First-principles data

We ran SevenNet-0 (machine-learned potential) on calcium hydride(1 1 0) surface (#225) (11.4 Å thick) and found that its surface energy is 0.59 J/m².
When HfSnSO3 (#8) is calculated with r²SCAN, the mean electron mass is 0.43 electron masses.
When Si substituting for Al (7-fold site) in EuGaAl2As (P3m1) (1 in 12) is calculated with r²SCAN (remark: doubtful), the density of states within about 0.4 eV of the Fermi level is 0.595 states/eV per atom and the spin polarisation near the Fermi level is 62.62 %.
We ran GGA-PBE on ordered Ga0.5Al0.5As (#156) and found that its volume is 23.8 Å³ per atom.
When the titanium niobium oxide TiNbO4 (#44) is calculated with r²SCAN, the density of states within about 0.2 eV of the Fermi level is 0.568 states/eV per atom.
We ran optB88-vdW on the point defect Si_Sn[0] (next to 1 Ge and 3 Si) in SnGeSi (#156) (pure-element reservoirs, 24-atom supercell) (remark: doubtful: it includes the strain energy of another functional's geometry) and found that its defect formation energy is -0.22 eV.
We ran PET-OMat-S+D3(BJ) (machine-learned potential) on an isolated sheet of bismuth telluroiodide (#156) (2-layer) and found that its cleavage energy is 0.29 J/m².
We ran PET-OMAD-S (machine-learned potential) on a sheet of SnPtSe3S and found that its energy of mixing from SnPtS4 and SnPtSe4 as such sheets is 8.905 meV/atom.
When MgCdHgZnTe4 (I-4) is calculated with HSE06@PBE, the computed band gap is 1.67 eV.
When the point defect O_N (site 3 of 4) in Ti4VCN4 (#160) (doped with 25% oxygen) is calculated with r²SCAN, the density of states within about 0.4 eV of the Fermi level is 0.443 states/eV per atom, the spin polarisation near the Fermi level is 27.35 %, the net spin moment of the cell is 1.917 μB and the largest spin moment on one atom is 1.984 μB.
We ran GGA-PBE on F substituting for O in CdO (Fm-3m) (1 in 16) and found that its lattice constant a is 4.800 Å, its mean distance from the doped site to its 6 nearest neighbours is 2.484 Å and its change in volume per atom is 1.299 %.
We ran GGA-PBEsol on the (0 1 0) facet of CaPtGa intermetallic (#62) (4.4 Å thick) and found that its work function is 2.77 eV.
When the (11-20) facet of scandium gallium zinc oxide ScGaZnO4 (#160) (8.2 Å thick) is calculated with HSE03, the electron affinity is 2.81 eV.
When the point defect Te_Se[0] (3-fold site) in Sb2SeTe2 (#1) (30-atom simulation cell) is calculated with PBE+D3(BJ), the mean outward shift of the defect site's first shell of neighbours is 0.050 Å and the largest shift of a host atom is 0.060 Å.
When an isolated sheet of germanium telluride is calculated with GGA-PBE, the electron affinity is 3.38 eV.
We ran DFT-LDA on an isolated sheet of CdI2-type hafnium diselenide (2-layer) (remark: doubtful: the gap is so narrow that the bands may be inverted) and found that its hole mass (harmonic mean over directions) is 0.167 m_e.